FeCo₂Pt₅Ni₂ (space group P4/mmm, tetragonal) by hybrid DFT (HSE06) -> density of states within about 0.2 eV of the Fermi level 0.412 states/eV per atom, spin polarisation near the Fermi level -47.43 %, largest spin moment on one atom 3.453 μB
AuIn₈Bi₂, (100)-oriented slab, approximately 8 Å thick, indexed in the ordered unit cell, with Sn on the outermost In sites by DFT (PBEsol) (remark: doubtful) -> density of states within about 0.2 eV of the Fermi level 0.704 states/eV per atom
YbPb₃, (111)-oriented slab, thickness ≈ 8 Å, Pd substituted for the outermost Pb by DFT (r2SCAN) (remark: doubtful: the average over energy may be far from the value at the Fermi level itself, and can even change the other way) -> density of states within about 0.2 eV of the Fermi level 3.188 states/eV per atom
Mg₂YGa₄ (space group C2/c, monoclinic), (001) slab, 8.6-Å-thick slab by DFT (PBEsol) -> density of states within about 0.2 eV of the Fermi level 0.560 states/eV per atom
Co₂Pt (space group I4/mmm, tetragonal), (110) slab, 3.7-Å-thick slab by hybrid DFT (HSE06) -> density of states within about 0.2 eV of the Fermi level 0.335 states/eV per atom, spin polarisation near the Fermi level -26.54 %, largest spin moment on one atom 2.278 μB
ScNi2Sb (space group Fm-3m), (110) surface, 4.4 Å film by DFT (r2SCAN) (remark: doubtful) -> density of states within about 0.2 eV of the Fermi level 0.710 states/eV per atom
Nb₂VMo (space group Fm3̄m, cubic), (110) slab, 4.5-Å-thick slab by hybrid DFT (HSE06) -> density of states within about 0.2 eV of the Fermi level 1.272 states/eV per atom
MgLu₂Ge₂ (space group P4/mbm, tetragonal), (100) slab, 14.1-Å-thick slab by DFT (r2SCAN) -> density of states within about 0.2 eV of the Fermi level 0.292 states/eV per atom
Co₂ZrGe₂ (space group I4/mmm, tetragonal) by DFT (r2SCAN) -> density of states within about 0.2 eV of the Fermi level 0.527 states/eV per atom
La₂SbO₂ (space group I4/mmm, tetragonal), (101) slab, 3.8-Å-thick slab by hybrid DFT (HSE06) (remark: doubtful: the cells may differ in a second way, such as a distortion that only some of them made, so their differences needn't come from the stated change) -> density of states within about 0.2 eV of the Fermi level 0.377 states/eV per atom
V8Ru (space group I4/mmm), (110) surface, 12.6 Å film by WC -> density of states within about 0.2 eV of the Fermi level 1.284 states/eV per atom
AuAl₈ (space group I4/mmm, tetragonal), (110) slab, 12.0-Å-thick slab by GAM (remark: doubtful) -> density of states within about 0.2 eV of the Fermi level 0.358 states/eV per atom
SrRh₂As₂ (space group I4/mmm, tetragonal), (100) slab, 4.0-Å-thick slab by hybrid DFT (HSE06) -> density of states within about 0.2 eV of the Fermi level 0.887 states/eV per atom
LaY₂ScIn₄ (space group R3̄m, rhombohedral), (112̄0) slab, 13.1-Å-thick slab by DFT (PBEsol) -> density of states within about 0.2 eV of the Fermi level 0.852 states/eV per atom
BaRh₂In (space group R3̄m, rhombohedral) by optB86b-vdW -> density of states within about 0.2 eV of the Fermi level 0.774 states/eV per atom, mean Fermi velocity 3.511 10⁵ m/s
TiAu3Zn2 (space group P4/mmm), (110) surface, 10.8 Å film by WC -> density of states within about 0.2 eV of the Fermi level 0.552 states/eV per atom, largest spin moment on one atom 1.187 μB
Nb₂WS₅Se (space group Cm, monoclinic), nanosheet, 1-layer by DFT (r2SCAN) -> density of states within about 0.2 eV of the Fermi level 0.625 states/eV per atom
MgHfSn₂ (space group R3̄m, rhombohedral), (101̄0) slab, 8.6-Å-thick slab by HSE12 -> density of states within about 0.2 eV of the Fermi level 0.278 states/eV per atom
Pd₇SnP₂ (space group Fmmm, orthorhombic), (110) slab, 4.0-Å-thick slab by BEEF-vdW (remark: doubtful) -> density of states within about 0.2 eV of the Fermi level 0.468 states/eV per atom
Mg₅In₂Sn₂, (001)-oriented slab, approximately 12 Å thick, indexed in the ordered unit cell, with Cd on the outermost In sites by hybrid DFT (HSE06) (remark: doubtful) -> density of states within about 0.2 eV of the Fermi level 0.268 states/eV per atom
Sc3Pd2Cu (space group P4/mmm), (110) surface, 4.6 Å film by r²SCAN+D3(BJ) -> density of states within about 0.2 eV of the Fermi level 0.862 states/eV per atom
Y₄Ru₂Ag (space group R3̄m, rhombohedral), (0001) slab, 7.7-Å-thick slab by r²SCAN+SOC -> density of states within about 0.2 eV of the Fermi level 0.552 states/eV per atom
TiNi₂Ga (space group P4/mmm, tetragonal), (110) slab, 8.5-Å-thick slab by hybrid DFT (HSE06) -> density of states within about 0.2 eV of the Fermi level 0.456 states/eV per atom
ScCoBN (space group P4/nmm, tetragonal), (100) slab, 9.9-Å-thick slab by DFT (PBEsol) -> density of states within about 0.2 eV of the Fermi level 0.459 states/eV per atom
Ag₄In (space group R3̄m, rhombohedral), (101̄1) slab, 10.3-Å-thick slab by hybrid DFT (HSE06) (remark: doubtful) -> density of states within about 0.2 eV of the Fermi level 0.239 states/eV per atom
LaYZn₂In₂ (space group P3̄m1, trigonal), (112̄0) slab, 9.3-Å-thick slab by DFT (r2SCAN) -> density of states within about 0.2 eV of the Fermi level 0.680 states/eV per atom
HfCoAl₂, (001)-oriented slab, approximately 13 Å thick, indexed in the ordered unit cell, with Ga on the outermost Al sites by HISS -> density of states within about 0.2 eV of the Fermi level 0.196 states/eV per atom
Ti6Ga2As (space group P-62m) by DFT (PBEsol) -> density of states within about 0.2 eV of the Fermi level 0.803 states/eV per atom
Ir₃Rh₅ (space group P4/mmm, tetragonal), (110) slab, 9.5-Å-thick slab by HISS (remark: doubtful) -> density of states within about 0.2 eV of the Fermi level 0.781 states/eV per atom
Ta₃Nb₂Au (space group P4/mmm, tetragonal) by hybrid DFT (HSE06) -> density of states within about 0.2 eV of the Fermi level 0.752 states/eV per atom
NiAgAl₂ (space group P4/mmm, tetragonal), (110) slab, 12.3-Å-thick slab by DFT (r2SCAN) -> density of states within about 0.2 eV of the Fermi level 0.261 states/eV per atom
Cu3SbTe4 (space group I-42m) by HISS -> density of states within about 0.2 eV of the Fermi level 0.067 states/eV per atom